Simulation summary

Compound & System & Theory & Minimum interatomic distance between Cl of the adsorbed molecule and Mo of the substrate surface [angstrom] & Shortest Mo_mol···Mo_surf contact [angstrom] & Precursor Mo height relative to the top of the undisturbed layer (highest heavy atom) [angstrom] & Bader net charge of the adsorbate [e] \\
\hline
bare Mo(110) & MoCl5 adsorbed on a full inhibitor layer of C6H6 (bound by C6H6 → C6H5* + ½ H2; 2.6 per nm²), less one molecule per cell,, 1.54 nm² cell & r2SCAN+rVV10 & 2.45 & 2.60 & -0.2 & -1.89 \\